First-principles data

Mg-Zn-In compound Mg2ZnIn (#44) | PET-MAD-S 1.6 (machine-learned potential) | alloy formation enthalpy from the P-6m2 parent compounds MgIn and MgZn: 0.722 meV per atom